Formula & Symmetry & System & Method & Remark & Result \\
\hline
α-quartz silicon(IV) oxide & P3$_{2}$21, No. 154 & complex of S replacing O and Zr replacing Si (S$_{\mathrm{O}}$–Zr$_{\mathrm{Si}}$), total magnetization (μB): 0 for q = 0, 1 for q = -1 & r2SCAN & this method missed its lab check & (0/−1) thermodynamic transition level above the valence band edge 6.16 eV; (0/−1) thermodynamic transition level below the conduction band edge 0.45 eV \\
In3AlAs4 & P-43m & K on Al's site, an ordered alloy & r²SCAN+rVV10 with HSE06 band edges + a polaron self-interaction correction & spin-orbit coupling matters here, and is left out; may be too deep; a charge may not be stable & (−1/−2) thermodynamic transition level above the valence band edge 0.72 eV; (−1/−2) thermodynamic transition level below the conduction band edge 0.32 eV \\
elemental silicon & - & complex of substitutional B and a Fe interstitial (B$_{\mathrm{Si}}$–Fe$_{\mathrm{i}}$), total magnetization (μB): 4 for q = +1, 3 for q = 0 & r2SCAN & one charge would lose its carrier to a band; this method missed its lab check & (+1/0) thermodynamic transition level above the valence band edge -0.13 eV; (+1/0) thermodynamic transition level below the conduction band edge 0.90 eV \\
cubic diamond (carbon) & - & complex of substitutional Si and a H interstitial (Si$_{\mathrm{C}}$–H$_{\mathrm{i}}$), total magnetization (μB): 0 for q = +1, 1 for q = 0, metastable minimum for q = +1 & r2SCAN & the pair isn't bound at some charges; this method missed its lab check & (+1/0) thermodynamic transition level above the valence band edge 1.31 eV; (+1/0) thermodynamic transition level below the conduction band edge 3.05 eV \\
wurtzite GaN & P63mc & Ge on Ga's site next to interstitial N, net spin 2 μB at charge +2 and 1 μB at charge +1 & DD-r²SCAN & the pair isn't bound at some charges & (+2/+1) thermodynamic transition level above the valence band edge 1.43 eV; (+2/+1) thermodynamic transition level below the conduction band edge 2.26 eV \\
aluminium nitride & - & O interstitial (O$_{\mathrm{i}}$), total magnetization (μB): 0 for q = 0, 1 for q = -1 & r2SCAN & one charge is never the lowest (negative U); this method missed its lab check & (0/−1) thermodynamic transition level above the valence band edge 3.16 eV; (0/−1) thermodynamic transition level below the conduction band edge 1.75 eV \\
monoclinic ordered In$_{0.125}$Al$_{0.875}$N & Cm, No. 8 & Li replacing In (Li$_{\mathrm{In}}$), chemically ordered alloy & DD-RSH-CAM & - & (+4/+1) thermodynamic transition level above the valence band edge 0.54 eV; (+4/+1) thermodynamic transition level below the conduction band edge 4.68 eV; (+1/0) thermodynamic transition level above the valence band edge 1.10 eV; (+1/0) thermodynamic transition level below the conduction band edge 4.12 eV; (0/−1) thermodynamic transition level above the valence band edge 1.77 eV; (0/−1) thermodynamic transition level below the conduction band edge 3.45 eV \\
monoclinic HfO2 & P21/c & Sn on Hf's site next to interstitial H, net spin 1 μB at charge 0 and 0 μB at charge -1, in a metastable form at charge 0 & r2SCAN & one charge is never the lowest (negative U); it has rearranged away from the named sites; this method missed its lab check & (0/−1) thermodynamic transition level above the valence band edge 1.94 eV; (0/−1) thermodynamic transition level below the conduction band edge 2.65 eV \\
hafnon (hafnium(IV) silicate) & - & As interstitial (As$_{\mathrm{i}}$) & DD-RSH-CAM & a lower state may be missing; an unsure finite-size correction; this method missed its lab check & (+5/+3) thermodynamic transition level above the valence band edge 3.25 eV; (+5/+3) thermodynamic transition level below the conduction band edge 5.64 eV \\
rutile titanium(IV) oxide & - & Tc replacing Ti (Tc$_{\mathrm{Ti}}$), total magnetization (μB): 3 for q = 0, 2 for q = -1 & r2SCAN & one charge would lose its carrier to a band; depends on the cell's size; this method missed its lab check & (0/−1) thermodynamic transition level above the valence band edge 2.22 eV; (0/−1) thermodynamic transition level below the conduction band edge 0.00 eV \\
ordered Hf$_{0.5}$Zr$_{0.5}$O$_{2}$ & P2$_{1}$, No. 4 & Se replacing O (Se$_{\mathrm{O}}$), ordered alloy, substitution at a 2a site surrounded by 2 zirconium, 1 hafnium and 1 oxygen atoms, on average 2.21 Å away & r²SCAN with HSE06 band edges & the host's gap may be too narrow & (+2/0) thermodynamic transition level above the valence band edge 2.02 eV; (+2/0) thermodynamic transition level below the conduction band edge 3.69 eV \\
monoclinic ordered Sc$_{0.125}$Al$_{0.875}$N & Cm, No. 8 & Ir replacing Al (Ir$_{\mathrm{Al}}$), chemically ordered alloy, 2a site, 4 N neighbors, mean bond length 1.91 Å & r²SCAN with HSE06 band edges & spin-orbit coupling matters here, and is left out; less sure for a partly filled d or f shell; the host's gap may be too narrow & (−1/−2) thermodynamic transition level above the valence band edge 3.91 eV; (−1/−2) thermodynamic transition level below the conduction band edge 1.44 eV \\
monoclinic BiSbTe$_{3}$ & P2/m, No. 10 & W replacing Sb (W$_{\mathrm{Sb}}$), chemically ordered alloy & HSE06 & an unsure finite-size correction; spin-orbit coupling matters here, and is left out; less sure for a partly filled d or f shell; a charge may not be stable; this method missed its lab check & (+1/0) thermodynamic transition level above the valence band edge 0.02 eV; (+1/0) thermodynamic transition level below the conduction band edge 0.61 eV \\
ZrO2 & Pca21 & interstitial Cl & HSE06 & a lower state may be missing; the guest may have taken a host atom's site; a charge may not be stable; the carriers may be the host's own; the host's gap may be too narrow; this method missed its lab check & (−2/−3) thermodynamic transition level above the valence band edge 5.15 eV; (−2/−3) thermodynamic transition level below the conduction band edge 0.38 eV \\
tetragonal ordered Mg$_{0.5}$Zn$_{0.5}$Se & P$\bar{4}$m2, No. 115 & Ge replacing Mg (Ge$_{\mathrm{Mg}}$), chemically ordered alloy & DD-RSH-CAM & a charge may not be stable & (+2/+1) thermodynamic transition level above the valence band edge 1.93 eV; (+2/+1) thermodynamic transition level below the conduction band edge 1.82 eV; (+1/0) thermodynamic transition level above the valence band edge 2.11 eV; (+1/0) thermodynamic transition level below the conduction band edge 1.64 eV \\
yttrium aluminum garnet (Y$_{3}$Al$_{5}$O$_{12}$) & - & Re replacing Al (Re$_{\mathrm{Al}}$), substitutional site 16a, coordination number 6 with O ligands, mean bond length at the site 1.92 Å & HSE06 & spin-orbit coupling matters here, and is left out; less sure for a partly filled d or f shell; the carriers may be the host's own; a charge may not be stable; the host's gap may be too narrow & (+4/+3) thermodynamic transition level above the valence band edge 0.41 eV; (+4/+3) thermodynamic transition level below the conduction band edge 5.87 eV \\